Compound & Symmetry & System & Functional & Remark & Atomic volume [Å^3/atom] \\
\hline
CuAlTe2 & I-42d & +3% biaxial strain in the (001) plane & GGA-PBEsol & - & 27.5 \\
Ti$_{2}$FePt$_{9}$ & #123 & - & EAM (force field) & not the ground state & 14.9 \\